Calculated properties

Calculations on Al3NP2 in Imm2, orthorhombic (at the lattice parameters of Ga3NP2) with DFT-PBEsol yield an average distance from each atom to its closest neighbor of 2.078 Å and an average Al-site bond length (first coordination sphere) of 2.111 Å. Calculations on ditantalum boride in P-3m1, trigonal (at the lattice parameters of Ta2C) with DFT-PBEsol yield an average distance from each atom to its closest neighbor of 2.210 Å and a mean distance between the boron site and the 6 closest atoms of 2.210 Å. With DFT (r2SCAN), we obtain for Mo2N in P42/mnm (on the lattice of Ti2N) an average distance from each atom to its closest neighbor of 1.999 Å and a mean distance between the molybdenum site and the 3 closest atoms of 2.085 Å. Calculations on dibarium germanate in I4/mmm, tetragonal (at the lattice parameters of Ba2SnO4) with DFT (r2SCAN) yield an average distance from each atom to its closest neighbor of 2.184 Å and a mean distance between the germanium site and the 6 closest atoms of 2.006 Å.